Q: What does PBEsol give for neutral Al on the P site (next to 1 Al and 3 In) in trigonal InAl₂P₃ (P3m1) (24-atom supercell) (remark: doubtful)?
A: The net spin moment of the cell is 0.153 μB and the largest spin moment on one atom is 0.015 μB.